Within DFT-LDA, ZnAg2SiH8 (P3m1, #156) (same cell size and shape as Ag2ZnGeH8) is found to have a density of states within about 0.4 eV of the Fermi energy of 0.131 states/eV per atom.
Within DFT (PBEsol), Ag5In3O4 (C2/m, #12) is found to have a density of states within about 0.4 eV of the Fermi energy of 0.286 states/eV per atom.
Within r2SCAN+D3(BJ)-ATM, Mo3Hf3C2N4 (P-3m1, #164) is found to have a density of states within about 0.4 eV of the Fermi energy of 0.417 states/eV per atom.
Si2CGe (Cm, #8) (+3% axial strain in the [100] direction) was studied in DFT (PBEsol), where its density of states within about 0.4 eV of the Fermi energy equals 0.201 states/eV per atom.
Within DFT (PBEsol), Ta6CN5 (P2/m, #10) is found to have a density of states within about 0.4 eV of the Fermi energy of 0.377 states/eV per atom.
Mo3W2NbS6Se6 (P-62m, #189) (+1.5% axial strain in the [0001] direction) was studied in GFN1-xTB (tight binding), where its density of states within about 0.4 eV of the Fermi energy equals 0.294 states/eV per atom, its E(ε) − E(0) equals 0.904 meV/atom and its uniaxial tensile stress (negative in compression) equals 1.058 GPa.
Within rev-vdW-DF2, TaMo3S8 (Imm2) (-2.25% biaxial strain in the (010) plane, other dimensions held) is found to have a density of states within about 0.4 eV of the Fermi energy of 0.290 states/eV per atom, an E(ε) − E(0) of 16.77 meV/atom and an average of the two in-plane principal stresses (tension taken as positive) of -6.612 GPa.
Sn4Pb9Si3 (P3m1) was studied in DFT (PBEsol), where its density of states within about 0.4 eV of the Fermi energy equals 0.333 states/eV per atom.